beta-Si₃N₄, P_{Si}-B_{Si} pair, charge -1, spin 1/2, about C1 symmetry, nucleus: Si with 4 N at 1.75 to 1.79 Å, 2.52 Å from the atom with the most spin by r2SCAN on HSE06 geometries (remark: this charge is never the stable one) -> net spin within the atom's Voronoi cell 0.128 electrons
CN adsorbate layer on the Si termination of TiSi(210) (axis convention b < c < a), simulation cell of 0.97 nm² in the surface plane by RPBE//rev-vdW-DF2 (remark: not checked against measurements) -> mean energy of formation per adspecies at a surface density of 9.2 nm⁻², relative to CH₄(g), NH₃(g) and H₂(g) 3.32 eV
isolated neutral Y–Tc atom pair, spin-polarized (unrestricted), lowest state found by scalar-relativistic PBE0 (remark: unlike r2SCAN's) -> net number of unpaired spins at a separation of 0.4 Å 2
tetragonal perovskite BaTiO₃, Al_{Ba} defect by r2SCAN with HSE06 band edges (remark: the perfect host is probably unstable at 0 K; a further charge may be stable; this method missed its lab check) -> highest stable charge state 1 e, lowest stable defect charge state 0.00 e
cyclo[C(CHC)CHCHCHCH] adsorbed on Rh(111) precovered with 3.0 I per nm², simulation cell of 1.01 nm² in the surface plane by rev-vdW-DF2 (remark: this method missed its lab check on clean surfaces) -> energy of formation from CH₄(g) and H₂(g) 6.49 eV, adsorption energy difference from the bare surface (positive if weaker) 0.44 eV
amorphous indium-zinc oxide (1:1 In:Zn), In atom (bonded to 5 O; 3.93 Å from the defect) at interstitial H (charge +1; as a hydroxyl; nearest metals Zn at 2.4 Å, Zn at 2.6 Å, In at 2.6 Å, In at 2.8 Å and In at 3.0 Å) by DFT (r2SCAN) (remark: not checked against measurements; a learned potential made the glass; without the cell's charged background, about 0.2 eV higher per unit of positive charge; with the core hole its sign may differ) -> initial-state In 1s binding energy relative to the average for indium in the defect-free film 0.14 eV, initial-state contribution to the In 1s binding energy shift, referenced to the same atom with no defect present 0.02 eV
gas-phase dissociation InCl(NMe2)2⁻ → InCl(NMe2)⁻ + NMe2 by ωB97M-V//ωB97X-D3(BJ) (remark: not checked against measurements) -> energy change on dissociation at 0 K 0.94 eV
amorphous In-Ga-Zn oxide (In:Ga:Zn = 3:2:1), O atom (neighbours Ga at 1.83 Å (which has 2 O), Ga at 1.87 Å (4 O), Ga at 1.90 Å (5 O); 2.84 Å from the defect) at an O vacancy holding one H (charge 0; as H on metal; the missing O was bonded to 2 In and 1 Ga; nearest metals Ga at 1.9 Å, In at 2.0 Å, In at 2.3 Å, Ga at 3.3 Å and Zn at 3.4 Å) by DFT (r2SCAN) (remark: a learned potential made the glass; it may ionize in a larger cell; this form is never the stable one in HSE06) -> s-projected atomic spin population (PAW sphere) 0.007 electrons, p-orbital spin population in the atom's PAW sphere 0.061 electrons
InGaZnO4 (space group P2/m), Si on Ga's site next to a vacancy of Zn, Ga and Zn ordered in rows, charge -1, atom: O with 2 Ga at 1.83 to 1.96 Å and 1 Zn at 1.91 Å, 2.1 Å from the defect by DFT (r2SCAN) -> ground-state Bader charge of O -1.27 e, O Bader charge variation ΔQ with respect to the perfect lattice 0.03 e
4-atom Ta cluster on the hydroxylated α-Al₂O₃(0001) surface (bridging OH density 15.3 nm⁻²), lowest-energy structure found, unreacted with the surface by DFT (PBEsol) (remark: the same calculation in r2SCAN+rVV10 missed its lab check; rests on an intact structure that is metastable against reacting with the surface) -> E_b/n relative to isolated adatoms (positive = attractive) 3.73 eV, ΔE for detaching one adatom to infinite separation on the surface 5.86 eV, ΔE per atom relative to bulk metal 3.57 eV, E_b/n relative to isolated gas-phase atoms (positive = bound) 5.36 eV, ΔE of fission into supported clusters of size 2 and 2 6.36 eV
an antiparallel bilayer of ZrS2 on GaSe midway between AbbA BaC and AbbA CbA stacking, sites lettered from the bottom, anions in capitals, strained to a common lattice by HSE06-D3(BJ) on r2SCAN+rVV10 geometries (remark: not checked against measurements) -> dipole potential step (upper vacuum relative to lower vacuum) -30.5 mV
wz-ZnO with Si and compensating vacancies on 2.08% and 2.08% of the cation lattice sites, respectively, cell and ions relaxed to zero stress, single Zn₄₆SiO₄₈ SQS cell by DFT (LDA) (remark: the same calculation in HSE06 missed its lab check) -> theoretical band gap (counting any defect levels) 0.77 eV
SiICH₂CHCH₂* ⟶ SiCH₂CHCH₂* + I* at the Ni-terminated (100) facet of δ-phase Ni₂Si (lattice constants b < a < c) by harmonic transition-state theory on rev-vdW-DF2 (remark: this method missed its lab check on barriers) -> log10(k_1/s⁻¹), forward step, T = 200 °C 11.7, log10(k_1/s⁻¹), forward step, T = 300 °C 11.9, log10(k_1/s⁻¹), forward step, T = 400 °C 11.9, log₁₀(k_−1/s⁻¹), reverse step, per site with θ = 1 for each reacting adsorbate, T = 300 °C 6.9
amorphous SiO₂ film surface with an areal OH density of 4.1/nm², MoO2Cl2 adsorbed on a full inhibitor layer of CF3COOH (bound by CF3COOH + OH* → C2O2F3* + H2O; 3.4 per nm²), less one molecule per cell,, lateral cell area: 1.45 nm² by r2SCAN+rVV10 (remark: one patch of a glass that a learned potential made; the slab has a lower form) -> d(Mo_ads–O_surf), shortest 2.95 angstrom, Mo height of the precursor above the pristine layer's top heavy atom -1.6 angstrom, net molecular charge in the adsorbed state (Bader partitioning) 0.01 e
the gas-phase dissociative ionization e⁻ + SH(NEtMe) → S(NEtMe) + H⁺ + 2 e⁻ by CCSD(T)//ωB97X-D3(BJ) (remark: not checked against measurements) -> thermodynamic threshold (T = 0 K) 16.54 eV
substitutional hydrogen on an oxygen site (H_O) in amorphous Ga₂O₃, site average by HSE06 (relaxed in HSE06) + transition-state theory with r2SCAN prefactors (remark: a learned potential made the glass; not checked against measurements) -> common logarithm of the jump frequency in s⁻¹ for the lowest-barrier H migration step among metal cations, charge state +1, at 100 °C -8.4, common logarithm of the jump frequency in s⁻¹ for the lowest-barrier H migration step among metal cations, charge state +1, at 250 °C -2.1, common logarithm of the jump frequency in s⁻¹ for the lowest-barrier H migration step among metal cations, charge state +1, at 400 °C 1.3
thermal ALD of Ru on Ru(0001) from Ru(C2H5)Cp(CO)2, then O2, then NH3, doses: 10 Pa for 2 s then 100 Pa for 10 s then 100 Pa for 10 s, with 5 s purges by a mean-field microkinetic model on r2SCAN+rVV10//rev-vdW-DF2 (worse than guessing on published processes) (remark: this model missed its lab check; the model has no sink for the precursor's carbon, so any that stays limits growth; near this end, the cycles swing, perhaps falsely, and their mean is taken) -> lower limit of the ALD temperature window (scanned from 50 to 400 °C) 225 °C
amorphous TiO₂ film surface with an areal OH density of 4.1/nm², tetrakis(dimethylamido)hafnium adsorbed on a full inhibitor layer of butanethiol (bound by BuSH + OH* → C4H9S* + H2O; 2.7 per nm²), less one molecule per cell,, lateral cell area: 1.46 nm² by transition-state theory on r2SCAN+rVV10 (remark: not checked against measurements; one patch of a glass that a learned potential made; with estimated vibrations) -> Arrhenius E_des for intact molecular desorption at 250 °C 1.85 eV, log10 of the frequency factor for molecular desorption in s⁻¹ at 250 °C 23.0, log10 of the first-order rate constant for molecular desorption in s⁻¹ at 150 °C 0.9, log10 of the first-order rate constant for molecular desorption in s⁻¹ at 250 °C 5.1, log10 of the first-order rate constant for molecular desorption in s⁻¹ at 350 °C 8.0
niobium at the Σ19 (116)[1-10] symmetric tilt boundary of body-centered cubic Mo, solute on the Mo site 2.2 Å away from the interface plane, boundary area of 0.61 nm² per solute atom by DFT (r2SCAN) (remark: this method missed its lab check) -> ΔE_seg (bulk Mo substitutional reference, negative = exothermic segregation) 0.10 eV
diamond cubic Si (space group Fd-3m), Ge on Si's site next to interstitial H, charge 0, spin 1/2, about C3v symmetry, nucleus: Si with 4 Si at 2.36 Å, 4.46 Å from the atom with the most spin, mean of 3 alike by DD-PBE0 on HSE06 geometries (remark: this charge is never the stable one; probably depends on the cell's size) -> net spin within the atom's Voronoi cell 0.004 electrons
TiO₂ (anatase, 12 f.u.) with 2 of the Ti sites occupied by In and 1 of the O sites vacant, energetically preferred among sampled configurations, mechanically free by r2SCAN+rVV10 (remark: this method missed its lab check; the rutile cell can't hold a distortion that may lower it; these methods wrongly put other TiO2 phases below rutile) -> total energy referenced to the rutile polymorph 22.4 meV per formula unit
gas-phase reaction GaHBr2 → GaBr2 + H by a collision-limit estimate on ωB97M-V//PBE0-D3(BJ) (remark: not checked against measurements) -> log10 of an upper bound on the high-pressure rate constant in s⁻¹ at 200 °C -17.9, log10 of an upper bound on the high-pressure rate constant in s⁻¹ at 300 °C -11.9, log10 of an upper bound on the high-pressure rate constant in s⁻¹ at 400 °C -7.7
gas-phase dissociation SiMe2Cl2 → SiMe2Cl + Cl by r2SCAN-D4//ωB97X-D3(BJ) (remark: not checked against measurements) -> bond dissociation energy at 0 K 4.82 eV
HfCl₄ on AlN(0001) carrying F at a 3:4 ratio to the top Al atoms, adsorbed as the whole molecule, 1.00 per square nanometre by r2SCAN+rVV10 (remark: the slab has an unscreened polarization field; a bond of the surface opens) -> closest bonding distance of adsorbate Cl to surface Al 2.30 angstrom, closest bonding distance of adsorbate Hf to surface F 2.12 angstrom, largest change in Hf-Cl bond length on adsorption 0.332 angstrom